DFT results

Task: estimate the DFT (r2SCAN) result for the neutral tin self-interstitial (Sn_i) in SnCdK2 (Cmcm) (32-atom host supercell, chemical potentials taken from the elemental phases).
Answer: formation enthalpy 1.15 eV

Task: estimate the BEEF-vdW result for a neutral polonium-on-lead antisite defect (Po_Pb) in rock-salt lead polonide (32-atom simulation cell, Po-rich chemical potentials) (remark: doubtful: it includes the strain energy of another functional's geometry).
Answer: formation enthalpy 0.43 eV

Q: What does DFT (r2SCAN) give for a neutral Ag-on-Ge antisite in Ag2GeTe3 (Cm) (30-atom cell, from the pure elements) (remark: doubtful: it includes the strain energy of another functional's geometry)?
A: The formation enthalpy is 0.60 eV.

Task: estimate the WC result for a neutral Pt vacancy in PtAu3 (C2/m) (32-atom cell, Pt-rich) (remark: doubtful: it includes the strain energy of another functional's geometry).
Answer: formation enthalpy 1.13 eV

Task: estimate the PET-OMAD-S (machine-learned potential) result for a neutral nitrogen interstitial defect (N_i) in Rh3Ir3Mo2 (P-6m2) (24-atom host supercell, chemical potentials taken from the elemental phases).
Answer: formation enthalpy 1.93 eV

Q: What does DFT (r2SCAN) give for a neutral iridium-on-nickel antisite defect (Ir_Ni) (site 1 of 3) in Ni5Ir (C2/m) (36-atom simulation cell, Ir-rich chemical potentials)?
A: The formation enthalpy is 0.10 eV.

Q: What does PET-MAD-S 1.6 (machine-learned potential) give for a neutral Mg vacancy in Mg2Ag5Cu (Pbam) (32-atom cell, from the pure elements)?
A: The formation enthalpy is 1.39 eV.

Task: estimate the DFT (r2SCAN) result for a neutral selenium-on-silver antisite defect (Se_Ag) in AgLaCaSe3 (Cmcm) (36-atom host supercell, chemical potentials taken from the elemental phases) (remark: doubtful: the cell's symmetry or starting geometry may have kept it from a lower structure).
Answer: formation enthalpy 1.71 eV

Task: estimate the DFT (r2SCAN) result for a neutral Li-on-Nb antisite in LiBa3Nb2O9 (P-3m1) (30-atom cell, from the pure elements).
Answer: formation enthalpy 13.38 eV

Task: estimate the BEEF-vdW result for a neutral cadmium vacancy defect (Vac_Cd) (site 2 of 4) in Zn2Cd4S5Se (P3m1) (36-atom host supercell, chemical potentials taken from the elemental phases).
Answer: formation enthalpy 3.67 eV

Task: estimate the DFT (r2SCAN) result for a neutral germanium-on-iron antisite defect (Ge_Fe) (site 4 of 6) in Fe14MnGe (Cmmm) (32-atom host supercell, chemical potentials taken from the elemental phases).
Answer: formation enthalpy -0.52 eV

Task: estimate the PET-OMat-S (machine-learned potential) result for a neutral sulfur-on-selenium antisite defect (S_Se) (site 4 of 7) in Pt2Ti2SSe7 (P3m1) (36-atom host supercell, chemical potentials taken from the elemental phases) (remark: doubtful: it includes the strain energy of another functional's geometry).
Answer: formation enthalpy -0.03 eV

Q: What does r²SCAN+SOC give for a neutral Te interstitial in WMo3S6Te2 (Pm) (24-atom cell, from the pure elements) (remark: doubtful: it includes the strain energy of another functional's geometry)?
A: The formation enthalpy is 3.21 eV.

Task: estimate the DFT (PBEsol) result for a neutral N interstitial in NpH3 (P-3m1) (48-atom cell, H-rich).
Answer: formation enthalpy -2.39 eV

Q: What does hybrid DFT (HSE06) give for a neutral arsenic-on-cobalt antisite defect (As_Co) in Co2Sc5As (Fmmm) (32-atom host supercell, chemical potentials taken from the elemental phases) (remark: doubtful: it includes the strain energy of another functional's geometry)?
A: The formation enthalpy is -3.70 eV.

Task: estimate the SOGGA result for a neutral sulfur-on-carbon antisite defect (S_C) in Zr3C2S (P63/mmc) (48-atom host supercell, chemical potentials taken from the elemental phases) (remark: doubtful: it includes the strain energy of another functional's geometry).
Answer: formation enthalpy -0.62 eV

Q: What does r²SCAN+D3(BJ)-ATM+SOC give for the neutral magnesium self-interstitial (Mg_i) in Zn3MgSeTe3 (Cm) (32-atom host supercell, chemical potentials taken from the elemental phases) (remark: doubtful: it includes the strain energy of another functional's geometry)?
A: The formation enthalpy is 0.41 eV.

Task: estimate the DFT (PBEsol) result for a neutral magnesium-on-scandium antisite defect (Mg_Sc) in Al9Sc2Mg (P4/mmm) (48-atom host supercell, chemical potentials taken from the elemental phases).
Answer: formation enthalpy 2.01 eV

Q: What does PET-OMat-S (machine-learned potential) give for a neutral cobalt vacancy defect (Vac_Co) (site 2 of 3) in NiCo6Si7 (C2/m) (28-atom host supercell, chemical potentials taken from the elemental phases)?
A: The formation enthalpy is 0.63 eV.

Task: estimate the DFT (PBEsol) result for a neutral scandium vacancy defect (Vac_Sc) in GaFe4Sc (F-43m) (24-atom host supercell, chemical potentials taken from the elemental phases).
Answer: formation enthalpy 4.24 eV

Task: estimate the DFT (r2SCAN) result for a neutral Co vacancy in TiRuCoGe (F-43m) (32-atom cell, from the pure elements) (remark: doubtful).
Answer: formation enthalpy 0.28 eV

Task: estimate the DFT (PBEsol) result for a neutral antimony-on-indium antisite defect (Sb_In) (next to 4 Sb) in Al3In3PSb5 (P3m1) (36-atom host supercell, chemical potentials taken from the elemental phases) (remark: doubtful: it includes the strain energy of another functional's geometry).
Answer: formation enthalpy 1.33 eV

Q: What does MS0 give for a neutral In-on-Al antisite (site 3 of 3) in InAl5As6 (R3) (24-atom cell, from the pure elements) (remark: doubtful: it includes the strain energy of another functional's geometry)?
A: The formation enthalpy is 0.96 eV.

Task: estimate the r²SCAN+SOC result for a neutral magnesium vacancy defect (Vac_Mg) in Pt2Zr2Mg (P4/mbm) (30-atom host supercell, chemical potentials taken from the elemental phases) (remark: doubtful: it includes the strain energy of another functional's geometry).
Answer: formation enthalpy 2.21 eV